In2Te3 (C2/m)
functional: r2SCAN+rVV10
In 5s partial density of states at the Fermi level per eV per In atom: 0.019
In 5p partial density of states at the Fermi level per eV per In atom: 0.009
Te 5s partial density of states at the Fermi level per eV per Te atom: 0.002
Te 5p partial density of states at the Fermi level per eV per Te atom: 0.21

Sc2CrFeSi2C (Cm)
functional: r2SCAN
zz component of the Cr electric-field-gradient tensor in its principal axis system: -3.42 ×10²¹ V/m²
EFG asymmetry parameter η at the Cr site: 0.23
magnitude of the Cr quadrupole coupling constant: 12.4 MHz
highest pure quadrupole resonance frequency of chromium: 6.26 MHz
zz component of the Fe electric-field-gradient tensor in its principal axis system: -3.33 ×10²¹ V/m²
EFG asymmetry parameter η at the Fe site: 0.22